First-principles data

| Crystal | Space group | System | Functional | Remark | Result |
|---|---|---|---|---|---|
| Ta2Li | P21/m | - | DFT (r2SCAN) | - | minimum optical phonon frequency ω_min at the Γ point (imaginary modes negative) 54.37 1/cm |
| AgHg₂InS₄ | #121 | - | DFT (PBEsol) | - | minimum optical phonon frequency ω_min at the Γ point (imaginary modes negative) 29.85 1/cm; Tr(κL)/3 at room temperature 1.006 W m⁻¹ K⁻¹; lattice thermal conductivity in the c direction at room temperature 0.943 W m⁻¹ K⁻¹; direction-averaged lattice contribution to the thermal conductivity at room temperature with every element isotopically pure 1.009 W m⁻¹ K⁻¹ |
| Al₃As₂InN₂ | #156 | under 10 GPa pressure | hybrid DFT (HSE06) | - | minimum optical phonon frequency ω_min at the Γ point (imaginary modes negative) 43.26 1/cm |
| AgSeTl | #62 | - | DFT (PBEsol) | - | minimum optical phonon frequency ω_min at the Γ point (imaginary modes negative) 23.28 1/cm |
| Hg₄MgSe₄Te₂Zn | #8 | - | DFT (r2SCAN) | - | minimum optical phonon frequency ω_min at the Γ point (imaginary modes negative) 20.29 1/cm |
| L10 AuCu | - | uniaxial [110] strain of +2% | EAM (force field) | doubtful: it relaxed to a cell whose proportions differ from the given one's by over 8% | minimum optical phonon frequency ω_min at the Γ point (imaginary modes negative) 141.3 1/cm |
| Co2FeGa | P4/mmm | - | PET-OMat-S (machine-learned potential) | - | minimum optical phonon frequency ω_min at the Γ point (imaginary modes negative) 124.3 1/cm |
| BPd₂ | #58 | ε_biax = -3.6% in the (100) plane, all other strains zero | DFT (r2SCAN) | - | minimum optical phonon frequency ω_min at the Γ point (imaginary modes negative) 118.3 1/cm |
| Pt2SSe | P-4m2 | - | DFT (PBEsol) | - | minimum optical phonon frequency ω_min at the Γ point (imaginary modes negative) 97.65 1/cm |
| Pb₅S₃Se₂ | #166 | uniaxial [0001] strain of -4.5% | DFT (PBEsol) | - | minimum optical phonon frequency ω_min at the Γ point (imaginary modes negative) 33.59 1/cm |
| D022 NbPd₃ | - | ε_biax = -1.5% in the (110) plane, all other strains zero | PET-OMat-S (machine-learned potential) | - | minimum optical phonon frequency ω_min at the Γ point (imaginary modes negative) 153.5 1/cm |
| F₂OSe | #11 | under 4 GPa pressure | PET-OMat-S+D3(BJ) (machine-learned potential) | - | minimum optical phonon frequency ω_min at the Γ point (imaginary modes negative) 84.60 1/cm |
| CuSr₂Zn | #160 | uniaxial [11-20] strain of +1.2% | PET-MAD-S 1.6 (machine-learned potential) | - | minimum optical phonon frequency ω_min at the Γ point (imaginary modes negative) 67.93 1/cm |
| AgIn2AsS2 | I-4m2 | - | DFT (LDA) | - | minimum optical phonon frequency ω_min at the Γ point (imaginary modes negative) 37.41 1/cm |
| ScHgZnAl | F-43m | - | PBEsol+SOC | - | minimum optical phonon frequency ω_min at the Γ point (imaginary modes negative) 109.5 1/cm |
| Ge₂MgPtY | #119 | - | DFT (PBEsol) | - | minimum optical phonon frequency ω_min at the Γ point (imaginary modes negative) 81.44 1/cm |